First-principles data

r²SCAN run on Mn at the coincidence interface of Rh(111) with bcc Ta(110), one solute atom per 0.75 nm², matched at 6:5 surface cells, rotated by 19.5°, Ta strained by -0.4% and -2.4% (remark: not checked against measurements; an idealized interface, with no sites tried inside the Ta; the host has moments that may be an artifact; the conductor would break within itself first) finished: ΔE_seg (free surface) for a solute moving from a bulk Rh substitutional site onto the Rh fracture surface, negative if bound = -0.28 eV
r²SCAN run on ordered Hf0.5Zr0.5O2 [Pc], N-for-O substitution, 2Hf+2Zr-coordinated O site (mean 2.19 Å), net spin polarization 0 μB in the +5 charge state and 1 μB in the +4 charge state, +5 state taken in its metastable configuration (remark: it has rearranged away from the named sites; one charge is never the lowest (negative U); an unsure charge correction; one charge would lose its carrier to a band; a lower structure may be missing; from an extrapolated curve; such values missed their lab check) finished: relaxation energy in charge state +5, from the equilibrium geometry of charge state +4 = 0.77 eV, HR factor, q = +5, starting at the q = +4 geometry = 21